Task: estimate the r²SCAN result for LaSr2NaSe4 (I4/mmm, tetragonal).
Answer: density 4.56 g/cm³ and atomisation energy per atom 4.53 eV per atom

Task: estimate the r²SCAN result for Fe4Cu2Cs4O9 (C2, monoclinic).
Answer: density 4.71 g/cm³, signed distance to the hull of all other phases (positive above) 38 meV atom⁻¹ and atomisation energy per atom 4.41 eV per atom